Within r2SCAN, the orthorhombic Fe2CeH6 (111) surface (space group Cmmm, #65) is found to have a work function Φ of 3.70 eV.
the hexagonal TlSr3N (11-20) surface (space group P63/mmc, #194) was studied in r2SCAN+rVV10, where its work function Φ equals 2.76 eV.
Within r2SCAN, the orthorhombic CuY3 (031) surface (space group Pnma, #62) is found to have a work function Φ of 3.40 eV.
Within r2SCAN, the NiAs-type platinum monobismuthide (21-30) surface is found to have a work function Φ of 4.31 eV.
The (110) surface of LiCaH (space group P4/nmm) was studied in r2SCAN, where its work function Φ equals 2.94 eV.
the orthorhombic GaCoMg (021) surface (space group Cmcm, #63) was studied in r2SCAN, where its work function Φ equals 3.81 eV.
Within r2SCAN, the rhombohedral ScYS2 (10-14) surface (space group R-3m, #166) is found to have a work function Φ of 2.46 eV.
Within r2SCAN, the orthorhombic Ta2HfB4 (107) surface (space group Immm, #71) is found to have a work function Φ of 4.57 eV.
Within r2SCAN, the monoclinic GaNi2As (210) surface (space group P21/c, #14) (NSP calculation) is found to have a work function Φ of 4.62 eV.
Within r2SCAN, the (211) surface of Ta2CoB2 (space group P4/mbm) is found to have a work function Φ of 4.29 eV.
the orthorhombic Sn4Mn4La3 (121) surface (space group Immm, #71) was studied in r2SCAN, where its work function Φ equals 3.57 eV.
the orthorhombic CsN2 (121) surface (space group Immm, #71) was studied in r2SCAN, where its work function Φ equals 1.67 eV.
Within r2SCAN, the triclinic NiMg6 (122) surface (space group P-1, #2) (NSP calculation) is found to have a work function Φ of 3.87 eV.
Within r2SCAN, the orthorhombic Zn3CuRh2 (010) surface (space group Cmmm, #65) is found to have a work function Φ of 4.76 eV.
the orthorhombic SnCoY (101) surface (space group Pnma, #62) was studied in r2SCAN, where its work function Φ equals 3.35 eV.
the tetragonal SnMn (110) surface (space group P4/nmm, #129) was studied in r2SCAN, where its work function Φ equals 4.21 eV.